First-principles data

BiLaO$_4$ in C2/c; SevenNet-l3i5 (machine-learned potential); bulk modulus: 106 GPa
NbPSnW in Imm2; PET-OMat-S (machine-learned potential); bulk modulus: 156 GPa
Al$_6$AsN$_2$P$_3$ in P3m1; PET-MAD-S 1.6 (machine-learned potential); bulk modulus: 97 GPa
ZnSeSC2O6F6 in R3; SevenNet-0+D3(BJ) (machine-learned potential); bulk modulus: 16 GPa
Al3Ga2P3Se3 in Pmm2; DFT (PBEsol); bulk modulus: 56 GPa
AgPdY$_2$ in Fm$\bar{3}$m; DFT (r2SCAN); bulk modulus: 84 GPa
Ca$_2$CuNi in Amm2; MACE-MPA-0 (machine-learned potential); bulk modulus: 38 GPa
Bi$_2$EuLi$_3$S$_6$ in C2/m; DFT (PBEsol); bulk modulus: 45 GPa
HgMgTe$_4$Zn$_2$ in P$\bar{4}$m2; PBEsol+D3; bulk modulus: 55 GPa
AgCs$_5$O$_2$Te in P4/mmm; GAM; bulk modulus: 15 GPa
HfN$_4$NbTi$_2$ in I4/mmm; PET-OMAD-S (machine-learned potential); bulk modulus: 275 GPa
AlFe$_6$Ge in P4/mmm; DFT (PBEsol); bulk modulus: 200 GPa
TaTi$_2$W$_3$ in Cmmm; PET-OMAD-S (machine-learned potential); bulk modulus: 196 GPa
Ga$_5$InSe$_3$Te$_3$ in Cm; HSE06+D3(BJ); bulk modulus: 31 GPa
C$_3$Sn$_7$ in Imm2; PET-OMat-S (machine-learned potential) (remark: doubtful: the cell is unstable against strain in DFT); bulk modulus: 50 GPa
IrMo$_6$Pt in Pm$\bar{3}$; DFT (r2SCAN); bulk modulus: 291 GPa